Computed values

trigonal CsCaSiTe<sub>3</sub> (P-31m), (0001) facet
functional: HSE06, as a correction to r2SCAN+rVV10
ionisation energy by HSE06: 2.78 eV
electron affinity by HSE06 at the most stable face: 0.10 eV

Cu2MgSiO4 (Pmn21)
functional: DFT-r2SCAN
volume: 11.2 Å³ per atom

cubic MgCd<sub>3</sub>S<sub>4</sub> (P-43m), (331) facet
functional: r2SCAN+rVV10
surface energy: 0.78 J/m²

chalcopyrite CdSiAs<sub>2</sub> (I-42d)
functional: HSEsol
energy of formation: -0.19 eV per atom
observed: formation enthalpy = -74.5 kJ/mol